α-cristobalite SiO2(101) with 4.9 single silanols per nm², O atom (in C2H8HfInO3; bonded to H and Hf; accepting an H bond from O) of the adsorbed product of the step Hf-O-H* + InMe3 → Hf-O-InMe2* + CH4 (earlier: HfCl4 binds at O-H and loses Cl as HCl, then H2O replaces the grafted group's Cl with OH, releasing HCl (three times)), coverage 0.61 per nm² | PBEsol ΔSCF on r2SCAN+rVV10 geometries (remark: its lab check passed, but had no case like this; the product may have lower forms) | core-level O 1s binding energy (from the vacuum level of the adsorbate-free surface, calibrated to one measured line): 537.70 eV | core-level O 1s binding-energy shift (relative to the substrate's own line): -0.24 eV